First-principles data

Calculations on Pd₆AgZn intermetallic in C2/m, #12 with DFT (r2SCAN) yield a bulk modulus of 165 GPa.